DFT results

Cu segregated at the Σ3 (111)[1-10] symmetric tilt grain boundary in fcc Ir, ground-state solute position, one solute per 0.77 nm² of boundary
functional: DFT-r2SCAN
shortest Cu-Ir distance from the solute: 2.71 Å
Bader charge of solute Cu: 0.39 e
site volume of the Cu solute from Voronoi tessellation: 14.2 Å^3